Calculated properties

## thermal ALD of Ir on Ir(100) from Ir(CH2CHCH2)(CO)3, then O2, then H2, doses: 10 Pa for 2 s then 100 Pa for 10 s then 100 Pa for 10 s, with 5 s purges
a mean-field microkinetic model on optB88-vdW//rev-vdW-DF2 (worse than guessing on published processes) results
remark: this model missed its lab check; the precursor already loosens a ligand as it lands; the model has no sink for the precursor's carbon, so any that stays limits growth; unlimited, CVD-like growth from an endless supply of gas, with solid C favoured
net Ir growth per cycle (300 °C): 22 atoms/nm²